First-principles data

Compound & Symmetry & Case & Functional & Remark & Substitutional energy [eV] \\
\hline
τ-MnAl & P4/mmm & As substituting for Al, 1 in 16 & PBEsol & - & 0.51 \\
ordered Hf$_{1.5}$Zr$_{1.5}$CN$_{2}$ & P3m1, no. 156 & O-on-C substitution (next to 6 Zr), 1 out of 6 & HSE06 & - & -3.18 \\
M'-YTaO4 & P2/c & Sc substituting for Y, 1 in 4 & SevenNet-0 (machine-learned potential) & - & 0.61 \\
Zr4Ag & I4/mmm & Au substituting for Ag, 1 in 5 & OFR2 & doubtful: it includes the strain energy of another functional's geometry & -1.03 \\
kesterite-type copper zinc tin sulfide & - & Ta-on-Zn substitution, 1 out of 5 & HSE06 & doubtful: it includes the strain energy of another functional's geometry & 2.40 \\
CoTa$_{2}$ & I4/mcm, no. 140 & Pb-on-Co substitution, 1 out of 8 & HSE06 & - & 1.86 \\
SnIn$_{2}$MgAs$_{4}$ & I$\bar{4}$2m, no. 121 & Pb-on-In substitution, 1 out of 10 & MACE-MPA-0 (machine-learned potential) & - & 0.93 \\
AgY$_{4}$SeS$_{2}$ & P2/m, no. 10 & Br-on-S substitution (site 2 of 2), 1 out of 8 & r2SCAN & - & 2.22 \\
rhombohedral Sb & R-3m & Fe substituting for Sb, 1 in 32 & PET-OMat-S (machine-learned potential) & - & 1.71 \\
Ni2In-type CoMnGe & - & Pd-on-Co substitution, 1 out of 12 & r2SCAN & - & -0.37 \\
ZnAgMg & P$\bar{6}$m2, no. 187 & Cd-on-Zn substitution, 1 out of 12 & PBEsol & - & 0.11 \\
Zn$_{2}$Ag$_{5}$Ca$_{2}$ & P4/mmm, no. 123 & Ga-on-Zn substitution, 1 out of 8 & PBEsol & - & -0.28 \\
Cu3Sn2Bi & P63/mmc & Sb substituting for Sn, 1 in 12 & AM05 & doubtful: it includes the strain energy of another functional's geometry & 0.04 \\
Sr2Pt5Ag5 & Pmmm & Au substituting for Pt (next to 5 Ag and 3 Pt), 1 in 10 & r2SCAN+rVV10 & doubtful: it includes the strain energy of another functional's geometry & 0.04 \\
ordered GaP$_{0.5}$As$_{0.5}$ & P1, no. 1 & Al-on-Ga substitution (site 3 of 4), biaxial ε$_{∥}$ = +2% in (010) ({110} in cubic indices), 1/16 substitution & r2SCAN & doubtful & -0.39 \\
Sc$_{10}$Sb$_{3}$Te$_{3}$ & P$\bar{6}$2m, no. 189 & In-on-Sc substitution (next to 3 Sb, 2 Sc and 3 Te), 1 out of 20 & r2SCAN & - & 1.65 \\
Sc$_{5}$Si$_{3}$ & P6$_{3}$/mcm, no. 193 & Rh-on-Sc substitution (8-fold site), 1 out of 20 & PET-OMat-S (machine-learned potential) & - & 0.21 \\
L12 Pd$_{3}$Fe & - & Be-on-Pd substitution, 1 out of 24 & PBEsol & - & -0.25 \\
Cu$_{5}$Ag$_{3}$ & P4mm, no. 99 & Pd-on-Ag substitution (site 2 of 3), 1 out of 12 & PBEsol & - & -0.55 \\
Zr$_{3}$YN$_{4}$ & Pm$\bar{3}$m, no. 221 & Sc-on-Zr substitution, 1 out of 12 & r2SCAN & doubtful & -0.52 \\
MgVPd14 & P4/mmm & Cu substituting for Pd (site 1 of 5), 1 in 28 & r2SCAN+D3(BJ) & doubtful: it includes the strain energy of another functional's geometry & 0.04 \\
magnesium orthovanadate (Mg$_{3}$V$_{2}$O$_{8}$) & Cmce, no. 64 & Nb-on-vanadium substitution, 1 out of 4 & r2SCAN+rVV10 & - & -0.72 \\
mercuric selenide (HgSe) & P4$_{2}$/mnm, no. 136 & In-on-Hg substitution, 1 out of 16 & PET-OMat-S (machine-learned potential) & - & -0.88 \\
BiSrAs & C2/c, no. 15 & Eu-on-Sr substitution, 1 out of 10 & HSE06 & - & -0.09 \\